DFT results

DFT (r2SCAN) predicts that Sr4PbO6 (R-3c) has an energy separation ΔE to the next valence band of 0.00 eV.
r2SCAN+rVV10 gives BaAgSeI (R-3m) an energy separation ΔE to the next valence band of 0.00 eV.
DFT (r2SCAN) predicts that Sr3(PO4)2 (P21/c) has an energy separation ΔE to the next valence band of 0.00 eV.
DFT (r2SCAN) gives Cu10Zn2Sb4S13 (I-42m) an energy separation ΔE to the next valence band of 0.00 eV.
DFT (r2SCAN) predicts that LiCuZrS3 (P21/m) has an energy separation ΔE to the next valence band of 0.26 eV.
r2SCAN+rVV10 predicts that C2H12F5N6Sb (C2/m) has an energy separation ΔE to the next valence band of 0.09 eV.
DFT (r2SCAN) gives Li4Ca(BO3)2 (Pnnm) an energy separation ΔE to the next valence band of 0.00 eV.
r2SCAN+rVV10 predicts that tetragonal pentaerythritol (C5H12O4) has an energy separation ΔE to the next valence band of 0.00 eV.
r2SCAN+rVV10 predicts that Na6CdBr2Cl6 (Fm-3m) has an energy separation ΔE to the next valence band of 0.00 eV.
DFT (r2SCAN) gives Ra2CaPoO6 (Fm-3m) an energy separation ΔE to the next valence band of 0.00 eV.
r2SCAN+rVV10 predicts that CsInS2 (C2/c) has an energy separation ΔE to the next valence band of 0.00 eV.
r2SCAN+rVV10 predicts that C10H16Cl2N4O3 (P-1) has an energy separation ΔE to the next valence band of 0.14 eV.
DFT (r2SCAN) predicts that FrTe2O6 (R-3m) has an energy separation ΔE to the next valence band of 1.68 eV.
DFT (r2SCAN) gives LaAlF6 (Fm-3m) an energy separation ΔE to the next valence band of 0.00 eV.
DFT (r2SCAN) predicts that Li4Ca2MgSi2N6 (C2/m) has an energy separation ΔE to the next valence band of 0.18 eV.
DFT (r2SCAN) predicts that La7Y5Nb4O28 (Pm) has an energy separation ΔE to the next valence band of 0.10 eV.
DFT (r2SCAN) predicts that Ba3Al2(PO4)4 (P-1) has an energy separation ΔE to the next valence band of 0.00 eV.
r2SCAN+rVV10 gives Zn3AsICl2 (Pm) an energy separation ΔE to the next valence band of 0.74 eV.
r2SCAN+rVV10 predicts that RbLaZnSe3 (Cmcm) has an energy separation ΔE to the next valence band of 0.00 eV.
DFT (r2SCAN) predicts that KCuRe2O8 (P-3) has an energy separation ΔE to the next valence band of 0.00 eV.
DFT (r2SCAN) gives K2Cd(SeO3)2 (R-3m) an energy separation ΔE to the next valence band of 0.22 eV.
DFT (r2SCAN) predicts that Bi7Nb3O18 (P1) has an energy separation ΔE to the next valence band of 0.04 eV.
DFT (r2SCAN) gives SrHf(AsO4)2 (C2/m) an energy separation ΔE to the next valence band of 0.17 eV.
r2SCAN+rVV10 gives Ba3SrPtBi2 (Immm) an energy separation ΔE to the next valence band of 0.04 eV.